MnZr8Si7O32 (space group C2) by PBE0 -> E_form -3.12 eV/atom
(10-10)-oriented K4P2O7 surface (space group P63/mmc) by r2SCAN meta-GGA (remark: the crystal distorts in a learned potential) -> EA (semi-local DFT) -0.11 eV
(001)-oriented MgAl(HAsO4)(AsO4)·2H2O surface (space group P21) by r²SCAN+rVV10 -> γ_surf 0.77 J/m2
MgGa2Al (space group Pnma) by r²SCAN+rVV10 -> Wulff shape elongation 1.1, flatness of the Wulff polyhedron 1.11, surface area fraction of the dominant form on the equilibrium crystal shape 36 %, weighted surface energy γ̄ (Wulff shape) 0.82 J/m2, formation energy at a particle size of 5 nm 0.056 eV/atom, sphericity of the Wulff shape 0.94